First-principles data

Calculations on Ta4GaAlC2 (P-6m2, No. 187) with r2SCAN yield an elastic stiffness C11 of 355 GPa, an elastic stiffness C12 of 127 GPa, an elastic stiffness C13 of 146 GPa, an elastic stiffness C33 of 343 GPa and an elastic stiffness C44 of 159 GPa.

With r2SCAN, we obtain for Sc3Mg2Ag3 (Immm) an elastic stiffness C11 of 99.5 GPa, an elastic stiffness C12 of 54.6 GPa, an elastic stiffness C13 of 62.3 GPa, an elastic stiffness C22 of 132 GPa, an elastic stiffness C23 of 25.1 GPa and an elastic stiffness C33 of 112 GPa.